First-principles data

r2SCAN meta-GGA gives BiNbTi2 [P4_2/mmc, no. 131] (remark: with spin-orbit coupling) an E_hull (compound itself excluded from the hull) of 87 meV per atom.